formula	case	functional	remark	result
Si (silicon)	gallium at a substitutional site paired with the lithium interstitial, charge 0, atom: Ga with 4 Si at 2.34 to 2.44 Å and 1 Li at 2.39 Å, part of the defect	PBEsol ΔSCF on r²SCAN geometries	such values missed their lab check, which had only other elements; one k-point can split like atoms by about 0.3 eV	Ga 2p binding energy minus that of gallium substituting for silicon in charge state -1 0.54 eV
a-GaZnO (Ga:Zn = 5:1)	Ga atom (neighbours O at 1.86, 1.87 and 1.88 Å; H at 1.55 Å; nearest metal Ga at 2.81 Å; 1.55 Å from the defect) at an O vacancy holding one H (charge +1; as H on metal; the missing O was bonded to 3 Ga; nearest metals Ga at 2.0 Å, Ga at 2.4 Å, Ga at 2.5 Å, Ga at 3.1 Å and Zn at 3.5 Å)	r²SCAN ΔSCF	not checked against measurements; a learned potential made the glass; without the cell's charged background, about 0.2 eV higher per unit of positive charge	Ga 2p binding energy relative to the average for gallium in the defect-free film -0.13 eV
In-Ga-Zn oxide (amorphous, 1:3:2 metal atomic ratio)	Ga atom (neighbours O at 1.87, 1.88 and 1.92 Å; H at 1.59 Å; nearest metal Zn at 2.85 Å; 1.59 Å from the defect) at an O vacancy holding two H (charge +2; as one H on metal and a hydroxyl; the missing O was bonded to 1 Ga and 3 Zn; nearest metals Ga at 1.7 Å, Zn at 2.1 Å, Zn at 2.2 Å, Zn at 2.7 Å and Ga at 3.0 Å)	HSE06 ΔSCF on r²SCAN geometries	not checked against measurements; a learned potential made the glass; includes a lasting rearrangement of the glass; without the cell's charged background, about 0.2 eV higher per unit of positive charge	Ga 2p binding energy relative to the average for gallium in the defect-free film 0.50 eV
low-density non-crystalline InGaZnO₄ (mass density 5.24 g/cm³)	Ga atom (neighbours O at 1.80, 1.86 and 1.88 Å; H at 1.65 Å; nearest metal Zn at 2.99 Å; 1.65 Å from the defect) at an O vacancy holding one H (charge +1; as H on metal; the missing O was bonded to 2 Ga and 1 Zn; nearest metals Ga at 1.7 Å, Ga at 1.8 Å, Zn at 3.4 Å, Ga at 3.9 Å and In at 3.9 Å)	LAK ΔSCF on r²SCAN geometries	not checked against measurements; a learned potential made the glass; without the cell's charged background, about 0.2 eV higher per unit of positive charge	Ga 2p binding energy relative to the average for gallium in the defect-free film 0.18 eV
slab of GaN with Si₃N₄-covered polar faces	Ga atom (bonded to 3 N at 1.87 to 1.89 Å; 2.7 Å from the defect's centre; 1.1 Å into the GaN from the interface at the Ga face (0001) of GaN) at an N vacancy (charge +1; 1.5 Å into the amorphous Si3N4 from the interface at the Ga face (0001) of GaN) in a stack	PBEsol ΔSCF on HSE06 geometries	atoms' shifts narrowly missed their lab check; one small model of the interface; a bond of the stack has broken	Ga 2p binding energy minus its average over interior sites of the GaN without the defect 1.12 eV; Ga 2p binding energy shift due to initial-state effects, relative to the line averaged over the GaN interior before the defect is introduced 1.22 eV; ΔEB(Ga 2p), final-state component, referred to the average line inside the GaN in the defect-free structure -0.10 eV
In-Ga-Zn oxide (amorphous, 2:1:1 metal atomic ratio)	nearest metal to an H on metal at an O vacancy holding one H (charge +1)	LAK ΔSCF on r²SCAN geometries	not checked against measurements; a learned potential made the glass; without the cell's charged background, about 0.2 eV higher per unit of positive charge	average Ga 2p binding energy shift for 7 sites occupied by Ga, with respect to the Ga average in the defect-free film 0.29 eV; Ga 2p BE shift vs. the defect-free film's Ga mean (lowest of 7 Ga sites) -0.11 eV; highest Ga 2p core-level shift among 7 Ga sites, relative to the mean Ga 2p binding energy of the defect-free film 0.59 eV
amorphous In-Ga oxide (In:Ga = 1:1)	Ga atom (neighbours O at 1.79, 1.84 and 1.85 Å; H at 1.60 Å; nearest metal Ga at 2.98 Å; 1.6 Å from the defect) at an O vacancy holding one H (charge +1; as H on metal; the missing O was bonded to 2 In and 1 Ga; nearest metals Ga at 1.7 Å, In at 2.1 Å, In at 2.8 Å, Ga at 3.1 Å and Ga at 3.2 Å)	r²SCAN ΔSCF	not checked against measurements; a learned potential made the glass; without the cell's charged background, about 0.2 eV higher per unit of positive charge	Ga 2p binding energy relative to the average for gallium in the defect-free film 0.30 eV
amorphous InGa₃Zn₂O₈ with an amorphous HfO₂ overlayer	Ga atom (bonded to 3 O at 1.75 to 1.83 Å and 1 F at 1.92 Å; bonded to the added F; 1.1 Å into the amorphous InGa3Zn2O8 from the interface) at an O vacancy with added F (charge +1; 0.8 Å into the amorphous InGa3Zn2O8 from the interface) in a stack	PBEsol ΔSCF on HSE06 geometries	atoms' shifts narrowly missed their lab check; one small model of the interface; includes a wider rearrangement of the stack	core-level shift (CLS) of Ga 2p from its mean binding energy inside the pristine (defect-free) amorphous InGa₃Zn₂O₈ 0.10 eV; initial-state (IS) core-level shift ΔEIS of Ga 2p, with the mean binding energy inside the defect-free amorphous InGa₃Zn₂O₈ taken as zero 0.05 eV; core-hole relaxation contribution to the Ga 2p chemical shift vs. the defect-free a-InGa₃Zn₂O₈ interior average 0.05 eV